Computed values

At the r²SCAN-D4//ωB97X-D3(BJ) level, the gas-phase dissociative ionization e⁻ + MoO2MeCl → MoO2Cl + CH3⁺ + 2 e⁻ (remark: not checked against measurements) shows an E_th (thermochemical, 0 K) of 13.06 eV.
According to CCSD(T)//ωB97X-D3(BJ), F⁺ fragment ion production via e⁻ + InF2Cl → InFCl + F⁺ + 2e⁻ in the gas phase (remark: not checked against measurements) has an E_th (thermochemical, 0 K) of 21.82 eV.
At the CCSD(T)//ωB97X-D3(BJ) level, the gas-phase dissociative ionization e⁻ + YI2 → YI + I⁺ + 2 e⁻ (remark: not checked against measurements; includes a large, rough spin-orbit shift) shows an E_th (thermochemical, 0 K) of 13.68 eV.
According to B2GP-PLYP-D3(BJ)//ωB97X-D3(BJ), the gas-phase ion-pair formation e⁻ + Mn(MeCp)(CO)2 → Mn(MeCp)(CO)⁻ + CO⁺ + e⁻ (remark: not checked against measurements; a ground state's spin is unsure; spin-contaminated) has an E_th (thermochemical, 0 K) of 15.30 eV.
According to ωB97M-V//ωB97X-D3(BJ), the gas-phase dissociative ionization e⁻ + Si(iPr)Cl3 → SiCl3 + iPr⁺ + 2 e⁻ (remark: not checked against measurements) has an E_th (thermochemical, 0 K) of 11.03 eV.
According to ωB97M-V//ωB97X-D3(BJ), the ionizing electron–Ru(CO)(NH3) collision in the gas phase that yields the Ru(CO) cation, a neutral NH3 fragment and 2 free electrons (remark: not checked against measurements) has an E_th (thermochemical, 0 K) of 8.56 eV.
At the B2GP-PLYP-D3(BJ)//ωB97X-D3(BJ) level, the gas-phase dissociative ionization e⁻ + Mo(vinyl)F5 → Mo(vinyl)F4⁺ + F + 2 e⁻ (remark: not checked against measurements) shows an E_th (thermochemical, 0 K) of 12.12 eV.
At the ωB97M-V//ωB97X-D3(BJ) level, the gas-phase ion-pair formation e⁻ + S(OH)(OEt) → S(OEt)⁺ + OH⁻ + e⁻ (remark: not checked against measurements) shows an E_th (thermochemical, 0 K) of 10.10 eV.
At the PBE0-D3(BJ)//ωB97X-D3(BJ) level, dissociative electron capture by gaseous MoBr2 to give MoBr + Br⁻ (remark: not checked against measurements) shows an E_th (thermochemical, 0 K) of 0.02 eV.
According to B2GP-PLYP-D3(BJ)//ωB97X-D3(BJ), the gas-phase dissociative ionization e⁻ + AsHMe → AsH⁺ + CH3 + 2 e⁻ (remark: not checked against measurements) has an E_th (thermochemical, 0 K) of 11.92 eV.
According to ωB97M-V//ωB97X-D3(BJ), the gas-phase dissociative electron attachment e⁻ + SiMeI2 → SiI2 + CH3⁻ (remark: not checked against measurements) has an E_th (thermochemical, 0 K) of 1.99 eV.
According to ωB97M-V//ωB97X-D3(BJ), the gas-phase dissociative ionization e⁻ + Bi(SH)3 → Bi(SH)2 + SH⁺ + 2 e⁻ (remark: not checked against measurements) has an E_th (thermochemical, 0 K) of 12.67 eV.